Calculated properties

At the r2SCAN level, Cs2CoVCl6 (Pmma) shows a maximum magnetic moment on an individual atom of 2.59 Bohr magnetons, a saturation magnetic polarisation Js of 0.00 T and a magnetic energy difference ΔE = E_other − EFM (lowest-energy other order) of -37 meV per magnetic atom.

At the GW (G0W0 from r2SCAN) level, CsBaF3 (R3c) shows a computed band gap of 9.4 eV.

According to r2SCAN, beta-TeO2 (Pbca) has a magnetic moment per atom of 0.0 μB per atom.

At the PBE level, cubic perovskite PbVO3 shows an E_f of -1.8 eV per atom.

At the r2SCAN level, LuTaOs2 (Fm-3m) shows a magnetic moment per atom of 0.0 μB per atom.

According to PBE, TiOSe (Pmmn) has a volume per atom of 19 Å3/atom.

At the r2SCAN+rVV10 level, KAcTc2O6 (Fm-3m) shows a magnetic moment per atom of 0.0 μB per atom.

According to r2SCAN+D4, BiAsTeSe2 (P21/c) has an E_f of -0.2 eV per atom.

According to r2SCAN, Rb3Fe4F13 (I4/mmm) has a magnetic moment per atom of 0.0 μB per atom.

According to r2SCAN+rVV10, PbScSnF7 (P4/nmm) has an E_f of -3.1 eV per atom.

According to r2SCAN, LuPd3 (Pm-3m) has a shear modulus of 57 GPa and a Young's modulus E of 152 GPa.

According to PBE, NbV2 (Fd-3m) has an E_f of 0.0 eV per atom.

According to r2SCAN+U, LiMn2AsO6 (R3) (element: Li) has an energy above hull (E_hull) of the Li-free host framework of 74 meV/atom.

According to r2SCAN+U, V5O8 (C2/m) has a volume per atom of 11 Å3/atom.

At the r2SCAN level, Y3Sc2Al5B20 (Cmmm) shows a ρ of 3.97 g/cm^3, an energy above the lowest-energy combination of other phases of 14 meV/atom, an energy of cohesion of 5.94 eV per atom and a total density of states (TDOS) at EF of 0.12 per eV per atom.

According to r2SCAN, Li4Ni9Si3 (R32) has a ρ of 6.22 g/cm^3, an energy above the lowest-energy combination of other phases of 107 meV/atom, an energy of cohesion of 4.14 eV per atom and a total density of states (TDOS) at EF of 0.40 per eV per atom.